DFT results

Calculations on the neutral point defect V(S) (site 2 of 5) in Hf4S5Se2Te (Cm, monoclinic) (24-atom cell) with rVV10 yield a density of states within about 0.4 eV of the Fermi level of 0.342 states/eV per atom.
With PBEsol, we obtain for the point defect Co(Pt) in tetragonal diplatinum silicide (1 in 16) (remark: doubtful: the cell's symmetry or starting geometry may have kept it from a lower structure) a density of states within about 0.4 eV of the Fermi level of 0.419 states/eV per atom.
With r2SCAN, we obtain for cubic perovskite BaNbO3 a density of states within about 0.4 eV of the Fermi level of 0.252 states/eV per atom.
With BEEF-vdW, we obtain for In3Te (R-3m) a density of states within about 0.4 eV of the Fermi level of 0.423 states/eV per atom.
With r2SCAN, we obtain for Co4IrPtPd2Si4 (I-42m, tetragonal) a density of states within about 0.4 eV of the Fermi level of 0.695 states/eV per atom and an energy of mixing from Co2PtPdSi2 and Co2IrPdSi2 in the P-4m2 structure of -1.394 meV/atom.
Calculations on the neutral point defect O(i) in Ta2VW3 (P4/mmm, tetragonal) (24-atom cell) with MS-B86bl yield a density of states within about 0.4 eV of the Fermi level of 0.590 states/eV per atom.
With r2SCAN, we obtain for the point defect Ga(Fe) (next to 8 Fe) in Fe11Si5 (Pm-3m, cubic) (1 in 22) a density of states within about 0.4 eV of the Fermi level of 0.622 states/eV per atom, a spin polarisation near the Fermi level of 20.57 %, a net spin moment of the cell of 20.68 μB and a largest spin moment on one atom of 2.861 μB.
Calculations on Sn3Si5C3Ge5 (Pm, monoclinic) with rev-vdW-DF2 yield a density of states within about 0.4 eV of the Fermi level of 0.082 states/eV per atom.
Calculations on the neutral point defect V(Ni) in Ir3NiB3 (R-3, rhombohedral) (28-atom cell) with SOGGA yield a density of states within about 0.4 eV of the Fermi level of 0.394 states/eV per atom.
Calculations on the point defect Zr(Ti) in HfTiIr4Zn2 (P4/mmm, tetragonal) (1 in 4) with vdW-DF2 (remark: doubtful: the average over energy may be far from the value at the Fermi level itself, and can even change the other way) yield a density of states within about 0.4 eV of the Fermi level of 0.218 states/eV per atom.
Calculations on B1 lutetium monosulfide with HSE06 yield a density of states within about 0.4 eV of the Fermi level of 0.362 states/eV per atom.
With BEEF-vdW, we obtain for the neutral point defect H(i) in SrAuZnGa2 (I-4m2, tetragonal) (25-atom cell) a density of states within about 0.4 eV of the Fermi level of 0.406 states/eV per atom.
With r2SCAN+SOC, we obtain for the point defect Si(Ge) (5-fold site) in La3Pd4Ge4 (C2/m, monoclinic) (1 in 12) a density of states within about 0.4 eV of the Fermi level of 0.611 states/eV per atom.
With r2SCAN+rVV10+SOC, we obtain for the neutral point defect Ir(Au) in V6IrAu (Pm-3, cubic) (32-atom cell) a density of states within about 0.4 eV of the Fermi level of 0.932 states/eV per atom.
Calculations on In substituting for Y in YB6 (Pm-3m) (1 in 8) with HISS yield a density of states within about 0.4 eV of the Fermi level of 0.092 states/eV per atom.
Calculations on Sc substituting for Hf in full-Heusler HfNi2Sn (Fm-3m) (1 in 8) with HSE06 yield a density of states within about 0.4 eV of the Fermi level of 0.331 states/eV per atom.
With PBEsol, we obtain for the point defect Co(Ni) in TiNiP (Pnma, orthorhombic) (1 in 8) a density of states within about 0.4 eV of the Fermi level of 0.659 states/eV per atom.
With PBEsol, we obtain for the neutral point defect V(Co) (site 2 of 6) in Nb3MoCo8 (Cm, monoclinic) (36-atom cell) a density of states within about 0.4 eV of the Fermi level of 1.455 states/eV per atom.
Calculations on the neutral point defect V(Au) (4-fold site) in AuTeSe (P2/c, monoclinic) (24-atom cell) with PBEsol yield a density of states within about 0.4 eV of the Fermi level of 0.440 states/eV per atom.
Calculations on the point defect As(Sb) in LaYSbBi (R3m, rhombohedral) (1 in 7) with r2SCAN yield a density of states within about 0.4 eV of the Fermi level of 0.134 states/eV per atom.
With PBEsol, we obtain for the point defect Co(Pd) in IrRh6Pd (P4/mmm, tetragonal) (1 in 4) a density of states within about 0.4 eV of the Fermi level of 1.291 states/eV per atom, a spin polarisation near the Fermi level of -0.36 %, a net spin moment of the cell of 2.163 μB and a largest spin moment on one atom of 1.669 μB.
Calculations on In2SbTe (P4/mmm, tetragonal) with BEEF-vdW yield a density of states within about 0.4 eV of the Fermi level of 0.400 states/eV per atom.
Calculations on Ca substituting for Nb in NbRu2Al (Fm-3m) (1 in 8) with r2SCAN yield a density of states within about 0.4 eV of the Fermi level of 0.473 states/eV per atom.
Calculations on a neutral Al vacancy in Zr5AlSn2 (C2/c) (32-atom cell) with HSE06 yield a density of states within about 0.4 eV of the Fermi level of 0.782 states/eV per atom.
With PBEsol, we obtain for Sr3LaPd4 (P4/mmm, tetragonal) a density of states within about 0.4 eV of the Fermi level of 0.376 states/eV per atom.
With r2SCAN, we obtain for the point defect Ga(In) in MnAu5In (P4/mmm, tetragonal) (1 in 4) a density of states within about 0.4 eV of the Fermi level of 0.368 states/eV per atom, a spin polarisation near the Fermi level of -17.29 %, a net spin moment of the cell of 18.79 μB and a largest spin moment on one atom of 4.488 μB.
Calculations on Na16Ba6N (Im-3m, cubic) with r2SCAN+SOC yield a density of states within about 0.4 eV of the Fermi level of 0.742 states/eV per atom.
Calculations on the neutral point defect V(Sc) in Mg2ScZn (F-43m, cubic) (32-atom cell) with PBEsol yield a density of states within about 0.4 eV of the Fermi level of 0.474 states/eV per atom.
With rev-vdW-DF2, we obtain for Mg3Ag4Al (I4/mmm) a density of states within about 0.4 eV of the Fermi level of 0.239 states/eV per atom.
With HSE06, we obtain for the neutral point defect V(C) (site 1 of 3) in Hf4NbC5 (C2/m, monoclinic) (30-atom cell) a density of states within about 0.4 eV of the Fermi level of 0.188 states/eV per atom.
With PBEsol, we obtain for the (11-20) surface of SrRuGe3 (P63/mmc) (6.1 Å film) a density of states within about 0.4 eV of the Fermi level of 0.447 states/eV per atom.
With HISS, we obtain for the point defect Ga(In) in Pt8In2P (Cmmm, orthorhombic) (1 in 6) a density of states within about 0.4 eV of the Fermi level of 0.348 states/eV per atom.